DFT results

CuCdAlTe3 (space group Cm, No. 8) was studied in DD-RSH-CAM with spin-orbit coupling, where its calculated minimum direct energy gap less the fundamental gap with the dielectric-dependent range-separated hybrid DD-RSH-CAM equals 0.00 eV.